DFT results

We ran transition-state theory on ωB97M-V//r²SCAN+rVV10 on MoO2Cl2 adsorbed on a full inhibitor layer of butyltrihydroxysilane (bound by Si(nBu)(OH)3 + H* → SiC4H11O2* + H2O; 2.8 per nm²), less one molecule per cell, on amorphous SiO<sub>2</sub> surface bearing 4.1 OH groups per nm² (10 Pa gas pressure, 1.45 nm² cell) (remark: not checked against measurements; one patch of a glass that a learned potential made; the slab has a lower form; with estimated vibrations) and found that its log₁₀ of the equilibrium fractional surface coverage of the undissociated molecule at 400 °C, reactions excluded is -6.3.